Computed values

At the GGA-PBEsol level, BCoRe (space group Pnma, orthorhombic) (remark: not checked against measurements; the lattice has imaginary phonons at 295 K in one or more functionals) shows a Fermi surface area summed over both spins of 21.6 Å⁻², a mean Fermi velocity of 2.27 ×10⁵ m/s and a density of states at the Fermi level of 0.636 states/(eV atom).
At the LAK level, Nb5B6 (space group Cmmm) (with the a axis shorter than b) (remark: not checked against measurements) shows a Fermi surface area summed over both spins of 24.2 Å⁻², a mean Fermi velocity of 6.62 ×10⁵ m/s and a density of states at the Fermi level of 0.265 states/(eV atom).
According to TASK, HfAu3 (space group Pmmn) (with the a axis shorter than b) (remark: not checked against measurements) has a Fermi surface area summed over both spins of 22.0 Å⁻², a mean Fermi velocity of 7.13 ×10⁵ m/s and a density of states at the Fermi level of 0.369 states/(eV atom).